Computed values

compound & space group & case & functional & remark & result & experimental value \\
\hline
AgScP2Se6 & P-31c, #163 & Sb(Se), in the growth that favours it most & r²SCAN+rVV10 with HSE06 band edges & further charges may be stable & defect formation energy of the +3 charge state for E_F at the valence band edge 0.74 eV; defect formation energy of the +2 charge state for E_F at the valence band edge 1.03 eV; defect formation energy of the +1 charge state for E_F at the valence band edge 1.29 eV; defect formation energy of the 0 charge state for E_F at the valence band edge 1.86 eV; defect formation energy of the -1 charge state for E_F at the valence band edge 2.94 eV & - \\
tellurobismuthite (Bi2Te3) & - & (0001) surface, terminated by Te over Bi, from the bulk band edges & r²SCAN+rVV10 & - & VBM depth below vacuum 5.18 eV & Bi2Te3 (R-3m): ionisation energy = 5.3 eV (photoemission threshold) \\
SrYAgTe3 (strontium yttrium silver telluride) & Cmcm, #63 & (001) surface, terminated by half a layer of SrAgTe over Te, from the bulk band edges & HSE & - & EA 3.63 eV & - \\
CdZnTe (Cd content 62.9%) & F-43m, #216 & chemically disordered alloy & HSE & - & calculated band gap with SOC 1.53 eV; calculated bowing parameter b of the energy gap 0.27 eV & - \\
cuprite (Cu2O) & - & Mg(Cu)-V(Cu) & HSE & - & complex binding energy ((Mg(Cu)-V(Cu))^0 from Mg(Cu)^+1 + V(Cu)^-1, energy cost of separating the pair) 2.27 eV & - \\
intermetallic HfAu & P4/nmm, #129 & (101) surface, terminated by Hf over Hf & r²SCAN & - & WF 3.70 eV & - \\
BaIr2GaP (barium iridium gallium phosphide) & I4mm, #107 & (001) surface, terminated by half a layer of Ba over P & r²SCAN & - & WF 1.22 eV & - \\
Pr(HF)(BF4)2F & P21/m, #11 & (001) surface, terminated by half a layer of F over F & r²SCAN & 4f levels left out & calculated E_g(surface) 7.59 eV & - \\
K6Co2O5 (potassium cobalt oxide) & P42/mnm, #136 & (111) surface, terminated by K2O over K and, on the other side, terminated by K over K and 2 K & r²SCAN+U & - & average surface formation energy 0.34 J m⁻²; E_SS − E_V (filled surface states) 0.23 eV; empty surface state depth below E_C 0.99 eV; mean tensile surface stress averaged over in-plane directions 0.4 N/m & - \\
Fe0.75Cd0.25Pt & P4/mmm, #123 & chemically disordered alloy & r²SCAN & - & alloy mixing energy E_mix 55.3 meV per atom; ΔH_mix/[x(1 − x)] 0.589 eV per shared site; net spin magnetic moment per atom 1.37 Bohr magnetons per atom; density ρ 14.91 g/cc; relative volume deviation from Vegard's law 0.8 % & - \\
SrLaAgSeS2 & Cmcm, #63 & (011) surface, terminated by Ag over S & r²SCAN+rVV10 & - & E_SS − E_V (filled surface states) 0.93 eV; isotropic surface stress f (tensile positive) 0.2 N/m & - \\
Ca4TiN4 (calcium titanium nitride) & P-1, #2 & La(Ca), site 2i at 0.26 0.77 0.52 & r²SCAN with HSE06 band edges & - & transition level ε(0/+1) measured from the VBM 2.24 eV; transition level ε(0/+1) measured down from the CBM 0.24 eV & - \\
KTcBr5 (potassium technetium bromide) & P-1, #2 & - & r²SCAN+rVV10 & - & mean atomic volume 29.8 Å3/atom & - \\
AgSnO(AsO4) & C2/c & Mo on As's site & r²SCAN with HSE06 band edges & further charges may be stable & full width at half maximum of the emission band at room temperature for hole capture at charge 0 0.58 eV & - \\
RbNaO & P4/nmm & (101) surface, ending in Rb over Na, from the bulk band edges & r²SCAN & - & VBM depth below vacuum 2.03 eV & - \\
CaSc2O4 & Pnma & Ca and Sc on each other's sites, charge: 0 & r²SCAN & - & formation energy of a close antisite pair 1.70 eV & - \\